Computed values

When gaseous NbI4 (name: niobium tetraiodide) is calculated with ωB97M-V//ωB97X-D3(BJ), the energy of the relaxed cation relative to the cation at the neutral geometry is -0.03 eV and the anion relaxation energy (E_relaxed − E_neutral geometry) is -0.38 eV.
We ran LAK on r²SCAN geometries on an O atom (bonded to 3 In; to 2 In and 1 Ga without the defect; 2.79 Å from the defect) at an O vacancy holding one H (charge -1; as H on metal; the missing O was bonded to 3 In and 1 Zn; nearest metals In at 1.7 Å, Zn at 2.1 Å, In at 2.5 Å, In at 2.6 Å and In at 3.4 Å) in amorphous In-Ga-Zn oxide (In:Ga:Zn = 5:1:3) (remark: such values missed their lab check; a learned potential made the glass; it may ionize in a larger cell; metals trap two of the electrons, and in HSE06 such forms are almost never as stable as charge +1) and found that its ¹⁷O quadrupole coupling constant (C_Q) is 5.45 MHz.
When gaseous HfF2⁻ (doublet, anion of: hafnium difluoride) is calculated with ωB97X-D3(BJ), the r(Hf-F) (center to ligand) is 1.980 Å and the ∠F–Hf–F is 169 degrees.
We ran transition-state theory on ωB97M-V//PBE0-D3(BJ) on the gas-phase reaction In(OMe)3 + NH3 → In(NH2)(OMe)2 + MeOH (remark: not checked against measurements; the saddle lies below the separated products; the reactants first form a complex; the barrier from the reactants' complex may be much higher) and found that its log10 of the pseudo-first-order rate coefficient (s⁻¹) at 300 °C under 100 Pa of the co-reactant is 6.3 and its log10 of the pseudo-first-order rate coefficient (s⁻¹) at 400 °C under 100 Pa of the co-reactant is 5.7.
We ran PBE0-D3(BJ) on r²SCAN+rVV10 geometries on the reaction Si-C + NH3 → Si-NH2 + H-C of one molecule with one Si-C bond in non-crystalline SiOCN with 11 atom % H (represented by Si₄₀O₄₀N₁₈C₁₀H₁₄) (local environment of one typical 1.88 Å bond: 2 O, 1 N and 1 C around the attacked Si, 2 H and 2 Si around the departing C, with angles of 106°, 106° and 129° to the bond at the latter) (remark: barely checked against measurements; the glass is a bond-switching model; probably about 0.2 eV too low, to judge by coupled cluster on molecules) and found that its reaction barrier measured from the free molecule and the empty glass is 2.14 eV and its activation barrier ΔE‡ referenced to the molecule's most stable precursor state at the bond is 2.15 eV.
We ran DD-PBE0 on HSE06 geometries on the Fᵢ-Fᵢ complex in ZnGaInO₄ (P2/m) (Ga and Zn ordered in rows, charge -1, spin 1/2, about Cs symmetry, nucleus: Ga with 1 F at 1.89 Å and 5 O at 1.91 to 2.11 Å, 1.91 Å from the atom with the most spin, mean of 2 alike) (remark: this charge is never the stable one) and found that its nuclear quadrupole coupling constant (NQCC) of gallium-69 is -23.7 MHz and its Voronoi atomic spin population ρ is -0.007 electrons.
We ran CCSD(T)//ωB97X-D3(BJ) on the loss of NiPr₂ from SiH₃(NiPr₂) to give SiH₃ in the gas phase (remark: not checked against measurements) and found that its bond cleavage energy at 0 K is 3.76 eV.
When the dipolar dissociation (DD) channel e⁻ + ZrHCl₃ → H⁻ + [ZrCl₃]⁺ + e⁻ (gas phase) is calculated with r²SCAN-D4//ωB97X-D3(BJ) (remark: not checked against measurements), the thermodynamic threshold (T = 0 K) is 9.94 eV.